A slab model of the (001) surface of BaMgS2 (about 9 Å thick (on the ordered crystal's own axes), with Ca for the outermost Ba) was studied in hybrid DFT (HSE06), where its calculated band gap equals 3.21 eV.
Within DFT (PBEsol), a hafnium dopant on a titanium site (HfTi) (site 4 of 4) in Ti8CN4 (P-4m2) (1 in 16) is found to have a density of states within about 0.4 eV of the Fermi level of 0.511 states/eV per atom.
PbSnS2 (C2/m) was studied in hybrid DFT (HSE06), where its calculated smallest direct gap equals 0.191 eV.
Ti2PtAl3 (Cmmm) was studied in EAM (force field) (remark: doubtful: it relaxed to a cell whose proportions differ from the given one's by over 8%), where its shear modulus (Hill average) equals 29.89 GPa, its Young's modulus (Hill average) equals 82.12 GPa, its Poisson's ratio (Hill average) equals 0.374, its longitudinal speed of sound in a polycrystal equals 4.873 km/s, its transverse speed of sound in a polycrystal equals 2.188 km/s and its elastic Debye temperature equals 288.7 K.
Within hybrid DFT (HSE06), a germanium dopant on a tin site (GeSn) in SrAuZn2Sn (I4mm) (11.1% Ge) is found to have a density of states within about 0.4 eV of the Fermi level of 0.300 states/eV per atom.
A neutral tin-on-cadmium antisite (SnCd) in K2CdSn (Cmcm) (32-atom cell, from the pure elements) was studied in PET-OMat-S (machine-learned potential), where its formation energy equals 0.52 eV.
Within r2SCAN+SOC, the Mo (001) surface (Pm-3n) (10.6 Å film) is found to have a calculated band gap of 0.00 eV. In the lab, bulk Mo (phase not stated) shows a band gap of 0 eV (a metal, no gap).
the ScCuSe2 (110) surface (C2/m) (11.1 Å film) was studied in HSE12s (remark: doubtful: it includes the strain energy of another functional's geometry), where its surface energy equals 0.57 J/m².